Calculated properties

According to HSE06 with spin-orbit coupling where it matters, averaged at 300 K, over all directions, tetragonal CrAlP (chromium aluminum phosphide) (#107) has an average hole effective mass (HSE06) of 0.69 m_e.
At the HSE06 with spin-orbit coupling where it matters, averaged at 300 K level, trigonal MgZn2As2 (magnesium zinc arsenide) (#164) shows an average hole effective mass (HSE06) of 0.71 m_e.
According to HSE06 with spin-orbit coupling where it matters, averaged at 300 K, over all directions, tetragonal LiGa2AsS2 (#119) has an average hole effective mass (HSE06) of 0.64 m_e.
At the HSE06 with spin-orbit coupling where it matters, averaged at 300 K, over all directions level, monoclinic Ba4Sr4PbFe4Hf2O16Br6 (#10) (remark: without spin-orbit coupling) shows an average hole effective mass (HSE06) of 1.48 m_e.
According to HSE06 with spin-orbit coupling where it matters, averaged at 300 K, over all directions, tetragonal CsAgF2 (cesium silver fluoride) (#123) has an average hole effective mass (HSE06) of 1.01 m_e.
At the HSE06 with spin-orbit coupling where it matters, averaged at 300 K, over all directions level, tetragonal Cd2SnSiAs4 (#82) shows an average hole effective mass (HSE06) of 0.44 m_e.
At the HSE06 with spin-orbit coupling where it matters, averaged at 300 K, over all directions level, rhombohedral InGeSe (#166) (carriers: both) shows an average hole effective mass (HSE06) of 0.22 m_e.
According to HSE06 with spin-orbit coupling where it matters, averaged at 300 K, over all directions, delafossite AgScO2 (carriers: holes) has an average hole effective mass (HSE06) of 0.95 m_e.
According to HSE06 with spin-orbit coupling where it matters, averaged at 300 K, over all directions, hexagonal ScHS (#187) (carriers: holes) has an average hole effective mass (HSE06) of 0.17 m_e.
At the HSE06 with spin-orbit coupling where it matters, averaged at 300 K, over all directions level, tetragonal MgIn2GeN4 (#82) shows an average hole effective mass (HSE06) of 1.30 m_e.
At the HSE06 with spin-orbit coupling where it matters, averaged at 300 K, over all directions level, tetragonal Li2Ca4SbAsO2 (#123) (carriers: both) shows an average hole effective mass (HSE06) of 0.21 m_e.
At the HSE06 with spin-orbit coupling where it matters, averaged at 300 K, over all directions level, tetragonal TlFeOF2 (#123) (carriers: holes) (remark: without spin-orbit coupling) shows an average hole effective mass (HSE06) of 1.18 m_e.
At the HSE06 with spin-orbit coupling where it matters, averaged at 300 K level, rhombohedral Tl8CaO5 (thallium calcium oxide) (#166) (carriers: both) shows an average hole effective mass (HSE06) of 0.97 m_e.
At the HSE06 with spin-orbit coupling where it matters, averaged at 300 K, over all directions level, rhombohedral Si4BC4P (#160) shows an average hole effective mass (HSE06) of 0.73 m_e.
According to HSE06 with spin-orbit coupling where it matters, averaged at 300 K, tetragonal TlInSe2 (I4/mcm) (carriers: both) has an average hole effective mass (HSE06) of 0.44 m_e.
At the HSE06 with spin-orbit coupling where it matters, averaged at 300 K, over all directions level, rhombohedral ZnAlAsSe (#160) (carriers: holes) shows an average hole effective mass (HSE06) of 0.50 m_e.